## amorphous In-Ga-Zn-O (In:Ga:Zn = 5:1:6), O atom (bonded to 1 In and 3 Zn; 3.11 Å from the defect) at an O vacancy (charge +2; the missing O was bonded to 1 In, 1 Ga and 2 Zn; nearest metals Zn at 1.9 Å, Zn at 2.2 Å, Ga at 2.4 Å, In at 2.6 Å and Zn at 3.1 Å)
HSE06 on r2SCAN geometries results
remark: such values missed their lab check; a learned potential made the glass
¹⁷O QCC (C_Q): -2.97 MHz

## amorphous In-Ga-Zn-O (In:Ga:Zn = 2:1:3), O atom (bonded to 1 In, 1 Ga and 2 Zn at 1.88 to 2.19 Å), defect-free quenched configuration #6
HSE06 on r2SCAN geometries results
remark: such values missed their lab check; a learned potential made the glass
¹⁷O QCC (C_Q): -2.63 MHz

## amorphous oxide of In and Zn in the atomic ratio 2:1, O atom (bonded to 2 In and 2 Zn; 3.45 Å from the defect) at an O vacancy (charge +2; the missing O was bonded to 3 In and 1 Zn; nearest metals In at 2.3 Å, Zn at 2.4 Å, In at 2.7 Å, In at 2.8 Å and In at 3.0 Å)
r2SCAN results
remark: such values missed their lab check; a learned potential made the glass; includes a lasting rearrangement of the glass
¹⁷O QCC (C_Q): -2.61 MHz
EFG asymmetry parameter η: 0.53

## amorphous oxide of Ga and Zn in the atomic ratio 1:5, O atom (bonded to 1 Ga and 3 Zn; to 1 Ga and 2 Zn without the defect; 3.01 Å from the defect) at an O vacancy holding one H (charge -1; as H on metal; the missing O was bonded to 1 Ga and 2 Zn; nearest metals Ga at 1.5 Å, Zn at 1.5 Å, Zn at 1.9 Å, Zn at 3.1 Å and Zn at 3.2 Å)
r2SCAN results
remark: such values missed their lab check; a learned potential made the glass; it may ionize in a larger cell; metals trap two of the electrons, and in HSE06 such forms are almost never as stable as charge +1
¹⁷O QCC (C_Q): 2.61 MHz
EFG asymmetry parameter η: 0.77

## amorphous In-Ga-Zn oxide (In:Ga:Zn = 3:1:1), O atom (bonded to 3 In and 1 Zn; 3.71 Å from the defect) at interstitial H (charge +1; as a hydroxyl; nearest metals In at 2.6 Å, Ga at 2.7 Å, In at 2.7 Å, In at 2.9 Å and In at 3.0 Å)
LAK on r2SCAN geometries results
remark: such values missed their lab check; a learned potential made the glass; the sign means little, as η is near 1
¹⁷O QCC (C_Q): 2.15 MHz

## amorphous In-Ga-Zn oxide (In:Ga:Zn = 2:3:1), O atom (bonded to 1 In and 2 Ga; 2.64 Å from the defect) at interstitial H (charge -1; as H on metal; nearest metals Ga at 1.6 Å, In at 1.9 Å, Ga at 2.9 Å, In at 3.3 Å and Ga at 3.4 Å)
LAK on r2SCAN geometries results
remark: such values missed their lab check; a learned potential made the glass; usually not the lowest form at this charge; includes a lasting rearrangement of the glass; the sign means little, as η is near 1
¹⁷O QCC (C_Q): -6.25 MHz

## amorphous In-Ga-Zn-O (In:Ga:Zn = 4:2:3), O atom (bonded to 2 In and 1 Zn; 2.99 Å from the defect) at an O vacancy with one H 3.4 Å away (charge -1; as H on metal; the missing O was bonded to 1 In, 1 Ga and 2 Zn; the metals nearest to the vacant site are In at 1.4 Å, In at 2.1 Å, In at 2.1 Å, Zn at 3.0 Å and Ga at 3.4 Å)
HSE06 on r2SCAN geometries results
remark: such values missed their lab check; a learned potential made the glass; metals trap two of the electrons, and in HSE06 such forms are almost never as stable as charge +1
¹⁷O QCC (C_Q): 6.50 MHz

## amorphous In-Ga oxide (In:Ga = 1:2), O atom (bonded to 1 In and 2 Ga at 1.87 to 2.13 Å), defect-free, quenched sample 7
r2SCAN results
remark: such values missed their lab check; a learned potential made the glass
¹⁷O QCC (C_Q): 3.04 MHz
EFG asymmetry parameter η: 0.76

## amorphous In-Ga-Zn-O (In:Ga:Zn = 4:1:1), O atom (bonded to 2 In and 1 Zn at 2.00 to 2.11 Å), defect-free quenched configuration #6
HSE06 on r2SCAN geometries results
remark: such values missed their lab check; a learned potential made the glass
¹⁷O QCC (C_Q): 3.70 MHz

## amorphous oxide of In and Ga in the atomic ratio 2:1, O atom (of a hydroxyl; neighbours In at 2.15 Å (which has 5 O), In at 2.18 Å (7 O), In at 2.32 Å (5 O); H at 1.006 Å; 1.01 Å from the defect) at interstitial H (charge -1; as a hydroxyl; nearest metals Ga at 2.4 Å, In at 2.5 Å, In at 2.7 Å, In at 2.7 Å and In at 2.8 Å)
HSE06 on r2SCAN geometries results
remark: such values missed their lab check; a learned potential made the glass; metals trap two of the electrons, and in HSE06 such forms are almost never as stable as charge +1
¹⁷O QCC (C_Q): -3.41 MHz
EFG asymmetry parameter η: 0.75

## amorphous oxide of In and Zn in the atomic ratio 1:1, O atom (bonded to 2 In and 2 Zn; 3.25 Å from the defect) at an O vacancy (charge +2; the missing O was bonded to 2 In and 2 Zn; nearest metals In at 2.1 Å, In at 2.2 Å, Zn at 2.4 Å, Zn at 2.7 Å and Zn at 3.3 Å)
r2SCAN results
remark: such values missed their lab check; a learned potential made the glass
¹⁷O QCC (C_Q): -2.16 MHz
EFG asymmetry parameter η: 0.33

## amorphous In-Ga-Zn-O (In:Ga:Zn = 3:2:1), O atom (bonded to 1 In, 1 Ga and 1 Zn; 3.57 Å from the defect) at interstitial H (charge +1; as a hydroxyl; nearest metals In at 2.5 Å, Zn at 2.5 Å, Zn at 2.8 Å, In at 2.9 Å and In at 3.0 Å)
LAK on r2SCAN geometries results
remark: such values missed their lab check; a learned potential made the glass
¹⁷O QCC (C_Q): 5.47 MHz

## amorphous In-Ga-Zn-O (In:Ga:Zn = 1:4:1), O atom (bonded to 1 In and 2 Ga; 2.63 Å from the defect) at interstitial H (charge -1; as H on metal; nearest metals In at 1.9 Å, In at 2.1 Å, Ga at 2.8 Å, In at 3.0 Å and Ga at 3.0 Å)
HSE06 on r2SCAN geometries results
remark: such values missed their lab check; a learned potential made the glass; usually not the lowest form at this charge
¹⁷O QCC (C_Q): 6.01 MHz

## amorphous oxide of Ga and Zn in the atomic ratio 5:1, O atom (bonded to 3 Ga; 2.68 Å from the defect) at interstitial H (charge +1; as a hydroxyl; nearest metals Ga at 2.3 Å, Zn at 2.3 Å, Ga at 2.6 Å, Ga at 2.7 Å and Ga at 2.8 Å)
r2SCAN results
remark: such values missed their lab check; a learned potential made the glass; includes a lasting rearrangement of the glass
¹⁷O QCC (C_Q): 5.74 MHz
EFG asymmetry parameter η: 0.30

## amorphous oxide of In and Ga in the atomic ratio 1:1, O atom (bonded to 3 Ga; 2.75 Å from the defect) at an O vacancy holding two H (charge 0; as two H on metals; the missing O was bonded to 3 Ga; nearest metals Ga at 1.6 Å, Ga at 2.1 Å, Ga at 2.4 Å, In at 3.3 Å and Ga at 3.4 Å)
r2SCAN results
remark: such values missed their lab check; a learned potential made the glass; includes a lasting rearrangement of the glass
¹⁷O QCC (C_Q): 6.06 MHz
EFG asymmetry parameter η: 0.37

## amorphous oxide of In and Zn in the atomic ratio 5:1, O atom (bonded to 3 In and 1 Zn at 1.97 to 2.29 Å), defect-free quenched configuration #5
HSE06 on r2SCAN geometries results
remark: such values missed their lab check; a learned potential made the glass
¹⁷O QCC (C_Q): 1.06 MHz

## InGaZnO4 with an amorphous structure, O atom (bonded to 1 In and 2 Zn; 3.70 Å from the defect) at an O vacancy holding one H (charge -1; as H on metal; the missing O was bonded to 2 In, 1 Ga and 1 Zn; nearest metals In at 1.8 Å, Zn at 1.9 Å, Ga at 2.3 Å, In at 2.6 Å and Zn at 3.0 Å)
HSE06 on r2SCAN geometries results
remark: such values missed their lab check; a learned potential made the glass; it may ionize in a larger cell; metals trap two of the electrons, and in HSE06 such forms are almost never as stable as charge +1
¹⁷O QCC (C_Q): 2.79 MHz

## amorphous oxide of Ga and Zn in the atomic ratio 1:2, O atom (bonded to 4 Zn; 3.63 Å from the defect) at an O vacancy holding two H (charge +2; as one H on metal and a hydroxyl; the missing O was bonded to 4 Zn; nearest metals Zn at 1.8 Å, Zn at 1.9 Å, Zn at 2.1 Å, Zn at 2.4 Å and Zn at 3.4 Å)
r2SCAN results
remark: such values missed their lab check; a learned potential made the glass
¹⁷O QCC (C_Q): 2.12 MHz
EFG asymmetry parameter η: 0.54

## amorphous In-Zn oxide (In:Zn = 1:5), O atom (bonded to 2 In and 2 Zn at 1.98 to 2.21 Å), defect-free, quenched sample 5
r2SCAN results
remark: such values missed their lab check; a learned potential made the glass
¹⁷O QCC (C_Q): 1.83 MHz
EFG asymmetry parameter η: 0.85

## Ga2O3 with an amorphous structure, O atom (bonded to 3 Ga; 3.08 Å from the defect) at interstitial H (charge -1; as a hydroxyl; nearest metals Ga at 2.3 Å, Ga at 2.3 Å, Ga at 2.4 Å, Ga at 2.5 Å and Ga at 2.9 Å)
HSE06 on r2SCAN geometries results
remark: such values missed their lab check; a learned potential made the glass; metals trap two of the electrons; includes a lasting rearrangement of the glass
¹⁷O QCC (C_Q): 5.88 MHz

## amorphous In-Ga-Zn-O (In:Ga:Zn = 10:1:1), O atom (bonded to 3 In and 1 Ga; 2.94 Å from the defect) at an O vacancy holding two H (charge 0; as two H on metals; the missing O was bonded to 3 In and 1 Ga; nearest metals Ga at 1.8 Å, In at 2.3 Å, In at 2.4 Å, In at 2.5 Å and In at 3.6 Å)
r2SCAN results
remark: such values missed their lab check; a learned potential made the glass; includes a lasting rearrangement of the glass
¹⁷O QCC (C_Q): -2.55 MHz
EFG asymmetry parameter η: 0.30

## amorphous In-Ga-Zn-O (In:Ga:Zn = 1:2:1), O atom (bonded to 2 In, 1 Ga and 1 Zn; 3.21 Å from the defect) at an O vacancy with one H 3.9 Å away (charge -1; as H on metal; the missing O was bonded to 2 Ga and 1 Zn; the metals nearest to the vacant site are Ga at 1.3 Å, Ga at 2.1 Å, In at 2.1 Å, Ga at 3.3 Å and Ga at 3.4 Å)
LAK on r2SCAN geometries results
remark: such values missed their lab check; a learned potential made the glass; metals trap two of the electrons, and in HSE06 such forms are almost never as stable as charge +1
¹⁷O QCC (C_Q): -1.61 MHz

## amorphous oxide of In and Zn in the atomic ratio 1:3, O atom (bonded to 4 Zn; 3.31 Å from the defect) at interstitial H (charge +1; as a hydroxyl; nearest metals Zn at 2.3 Å, Zn at 2.5 Å, In at 2.6 Å, In at 2.9 Å and Zn at 2.9 Å)
HSE06 on r2SCAN geometries results
remark: such values missed their lab check; a learned potential made the glass; includes a lasting rearrangement of the glass
¹⁷O QCC (C_Q): -3.06 MHz

## amorphous In-Ga oxide (In:Ga = 3:1), O atom (bonded to 2 In and 1 Ga; 3.38 Å from the defect) at interstitial H (charge -1; as H on metal; nearest metals Ga at 1.6 Å, In at 2.4 Å, In at 3.1 Å, In at 3.3 Å and Ga at 3.6 Å)
r2SCAN results
remark: such values missed their lab check; a learned potential made the glass; usually not the lowest form at this charge; includes a lasting rearrangement of the glass
¹⁷O QCC (C_Q): 5.92 MHz
EFG asymmetry parameter η: 0.42

## amorphous oxide of In and Ga in the atomic ratio 1:5, O atom (bonded to 1 In and 2 Ga; 2.37 Å from the defect) at interstitial H (charge +1; as a hydroxyl; nearest metals Ga at 2.5 Å, In at 2.6 Å, Ga at 2.6 Å, Ga at 2.7 Å and In at 2.8 Å)
HSE06 on r2SCAN geometries results
remark: such values missed their lab check; a learned potential made the glass
¹⁷O QCC (C_Q): 4.92 MHz

## amorphous In-Ga-Zn-O (In:Ga:Zn = 1:1:4), O atom (bonded to 1 In, 1 Ga and 1 Zn; 3.37 Å from the defect) at an O vacancy (charge +2; the missing O was bonded to 4 Zn; nearest metals Zn at 1.9 Å, Zn at 2.0 Å, Zn at 2.2 Å, Zn at 2.5 Å and Zn at 3.4 Å)
HSE06 on r2SCAN geometries results
remark: such values missed their lab check; a learned potential made the glass; includes a lasting rearrangement of the glass
¹⁷O QCC (C_Q): 6.15 MHz

## amorphous oxide of Ga and Zn in the atomic ratio 2:1, O atom (bonded to 3 Ga; 3.03 Å from the defect) at interstitial H (charge -1; as H on metal; nearest metals Ga at 1.6 Å, Zn at 2.5 Å, Zn at 3.0 Å, Zn at 3.1 Å and Zn at 3.2 Å)
LAK on r2SCAN geometries results
remark: such values missed their lab check; a learned potential made the glass; usually not the lowest form at this charge
¹⁷O QCC (C_Q): 3.89 MHz

## amorphous In-Ga-Zn-O (In:Ga:Zn = 1:3:2), O atom (bonded to 2 Ga and 1 Zn; 3.73 Å from the defect) at an O vacancy with one H 3.9 Å away (charge -1; as H on metal; the missing O was bonded to 1 Ga and 3 Zn; the metals nearest to the vacant site are Ga at 1.6 Å, Zn at 1.6 Å, Ga at 2.0 Å, Ga at 3.2 Å and Ga at 3.3 Å)
HSE06 on r2SCAN geometries results
remark: such values missed their lab check; a learned potential made the glass; it may ionize in a larger cell; metals trap two of the electrons, and in HSE06 such forms are almost never as stable as charge +1
¹⁷O QCC (C_Q): 5.29 MHz